Calculated properties

Ga substituting for Zn (site 3 of 3) in LaYPd5Zn5 (space group P3m1) (1 in 15) was studied in PBEsol, where its ΔE$_{sub}$ equals -0.21 eV.

Within PET-OMat-S (machine-learned potential), Si$_\text{Al}$ (site 1 of 3) in GaAl$_3$O$_6$ (space group No. 146) (1 in 12) is found to have a ΔE$_{sub}$ of 2.46 eV.

Within r2SCAN+D3(BJ), Sn$_\text{As}$ in SrAuAs (space group No. 63) (under +3% of biaxial strain in the (10-10) plane (on the ordered crystal's own axes), 1 in 8) (remark: doubtful: it includes the strain energy of another functional's geometry) is found to have a ΔE$_{sub}$ of 0.72 eV.

Cl$_\text{Te}$ (site 3 of 4) in Td-tungsten ditelluride (1 in 16) was studied in r2SCAN+rVV10 (remark: doubtful: it includes the strain energy of another functional's geometry), where its ΔE$_{sub}$ equals -0.46 eV.

Within PET-OMat-S (machine-learned potential), Cu substituting for Ni (site 1 of 2) in CoNi3Si8 (space group Cmmm) (1 in 6) is found to have a ΔE$_{sub}$ of 1.71 eV.

Within SevenNet-l3i5+D3(BJ) (machine-learned potential), Bi substituting for Te in Mo2S3Te (space group P3m1) (1 in 4) is found to have a ΔE$_{sub}$ of 0.55 eV.

Within PBEsol, P$_\text{S}$ (site 2 of 6) in CdZn$_5$S$_6$ (space group No. 156) (1 in 18) is found to have a ΔE$_{sub}$ of 2.25 eV.

Within SevenNet-0 (machine-learned potential), Al$_\text{V}$ in MoVS$_4$ (space group No. 187) (1 in 4) (remark: doubtful: it includes the strain energy of another functional's geometry) is found to have a ΔE$_{sub}$ of 1.08 eV.

Sc$_\text{Nb}$ (site 2 of 3) in HfNb$_3$Al$_2$C$_2$ (space group No. 156) (1 in 12) was studied in PET-MAD-S 1.6 (machine-learned potential), where its ΔE$_{sub}$ equals -0.22 eV.

Ag$_\text{Cu}$ in Cu (copper) (space group No. 225) (1 in 27) was studied in TPSS (remark: doubtful: it includes the strain energy of another functional's geometry), where its ΔE$_{sub}$ equals 0.49 eV.

As substituting for S (next to 2 Zr) in CaZrS3 (space group Pnma) (1 in 24) was studied in PBEsol, where its ΔE$_{sub}$ equals 2.50 eV.

Ga$_\text{Ge}$ in GeSi$_2$O$_6$ (space group No. 5) (1 in 4) was studied in LDA (remark: doubtful: it includes the strain energy of another functional's geometry), where its ΔE$_{sub}$ equals 2.50 eV.